Simulation summary

With rev-vdW-DF2, we obtain for Pd3TeSSe4 [P3m1, No. 156] a reflectance at 589 nm of 75.12 %, a refractive index at 589 nm of 2.032, an extinction coefficient at 589 nm of 4.845, a refractive index at 193 nm of 1.647 and an extinction coefficient at 193 nm of 1.139.

Calculations on SrCa4Ag5 [P4/mmm, No. 123] with WC yield a volume of 25 Å³/atom.

With MACE-MPA-0 (machine-learned potential), we obtain for BaHgSi [P63/mmc, No. 194] a lowest optical phonon at the zone centre (negative if imaginary) of 53.46 cm⁻¹.

In experiments on GaP (F-43m), the band gap is 2.24 eV (p-type). Calculations on gallium monophosphide (GaP) [R-3m, No. 166] with PBE0@PBE yield a calculated band gap of 2.1 eV.

Calculations on VNi7 [P-6m2, No. 187] (lattice fixed to that of HfNi7) with MACE-MPA-0 (machine-learned potential) yield an elastic constant C44 of 53.87 GPa, a Poisson's ratio (Hill average) of 0.286, a longitudinal speed of sound in a polycrystal of 5.358 km/s, a transverse speed of sound in a polycrystal of 2.933 km/s and an elastic Debye temperature of 426.1 K.

With r²SCAN, we obtain for Cd2ZnWO6 [P21/c, No. 14] (+3% shear, axes [001] and [010]) (remark: doubtful) a mean electron mass of 0.78 m_e.

With GGA-PBEsol, we obtain for CdSn3S3Te [R3m] a volume of 30 Å³/atom.

With HSE03, we obtain for Cd2Zn2S3Se [P3m1, No. 156] (lattice fixed to that of Mg2Zn2S3Se) a calculated smallest direct gap of 2.329 eV.